First-principles data

With MACE-MPA-0 (machine-learned potential), we obtain for Ti5Ga2C3 (space group R-3m) a formation energy from the elements of -0.8 eV/atom. Calculations on Ba2IrRhTa2F2 (space group P-4m2) with vdW-DF3-opt2 yield a calculated band gap of 0.0 eV. With PET-OMAD-S (machine-learned potential), we obtain for LaB4C4 (space group P-6m2) a formation energy from the elements of 0.0 eV/atom. Calculations on anticotunnite magnesium silicide (under uniaxial strain of +1.6% in the [001] direction, other dimensions fixed) with HSE06 hybrid DFT yield a calculated band gap of 0.0 eV. Measurements on unstrained Mg2Si (antifluorite, Fm-3m) find a band gap of 0.77 eV (0 K, indirect).